{"formula": "Bi3TeSe3", "sg": "P21/m", "xc": "DFT-HSE06", "calculated electronic band gap [eV]": 0.00}